With RPBE//r2SCAN+rVV10, we obtain for the etch step (*Si)3SiI + HI(g) → (*Si)2SiI2 + *SiH (HI breaking the Si-Si back bond) on Si(111), with one H on each top Si atom (1.15 nm² cell) (remark: not checked against measurements) an adsorption energy ΔE_ads of the unreacted species (more negative = more strongly bound) of 0.06 eV and a product energy relative to the separated reactants of 1.33 eV.